Simulation summary

We ran HSE on Ru6Al5P (space group Immm) and found that its average volume per atom is 12.8 Å³/atom.
When Ag3 Hf1 Na1 Te4 (space group P4̄3m) (under uniaxial strain of +2.4% in the [001] direction, other dimensions fixed) is calculated with SevenNet-0 (machine-learned potential), the elastic strain energy is 1.704 meV/atom and the uniaxial tensile stress (negative in compression) is 0.694 GPa.
When ZrAu2Al (space group P63/mmc) (-2.4% biaxial strain in the (0001) plane) is calculated with r²SCAN, the a-axis lattice constant is 4.315 Å, the lattice constant c is 8.985 Å, the crystallographic density Dx is 11.74 g/cm^3, the mean nearest-neighbour distance is 2.685 Å, the smallest first-neighbour distance of zirconium is 2.871 Å and the longest Zr bond length in the first coordination shell is 3.065 Å.
We ran HSE on KLi2LaCl6 (space group R3) and found that its crystallographic density Dx is 2.588 g/cm^3, its mean nearest-neighbour distance is 2.581 Å, its a-axis lattice constant is 6.973 Å, its lattice constant c is 18.49 Å and its Cl-site bond length averaged over the 4 nearest neighbours is 2.812 Å.
We ran DFT-LDA on Al2 Ga1 In5 N4 Sb4 (space group Pm) and found that its calculated electronic band gap is 0.00 eV.
When CsHBr2 (space group I4/mcm) is calculated with DFT-LDA, the directional harmonic mean hole mass ⟨1/mh*⟩⁻¹ is 0.903 m_e.
When La2 O6 Sc1 Y1 (space group P6̄m2) is calculated with SOGGA, the formation enthalpy is -3.24 eV per atom.
When Bi2 O1 S2 (space group P4/nmm) is calculated with r2SCAN+D3(BJ), the directional harmonic mean hole mass ⟨1/mh*⟩⁻¹ is 0.222 m_e.
When Fe1 O6 Sb2 (space group P3̄1m) (P3̄1m site ordering, fraction of unlike pairs = 67%) is calculated with r²SCAN, the electronic DOS in a window of about ±0.4 eV centered on the Fermi energy is 0.310 states/eV per atom, the DOS spin polarization near EF is -95.14 % and the maximum local spin moment is 3.745 μB.
We ran r²SCAN on Ag1 Al3 Ni1 Pt1 Zr3 (space group P6̄) and found that its bulk modulus is 142 GPa.
When MgHgS2 (space group Pmc21) is calculated with vdW-DF3-opt1, the formation enthalpy is -0.88 eV per atom.
When Pb4S3Te (space group C2/m) (+1.5% uniaxial strain along [100], other dimensions held) is calculated with HSE, the calculated min. direct gap is 1.042 eV, the elastic strain energy is 1.478 meV/atom and the uniaxial tensile stress (negative in compression) is 1.170 GPa.